ThAl2 in P6/mmm was studied in r2SCAN, where its magnetization M equals 0.00 μB/atom.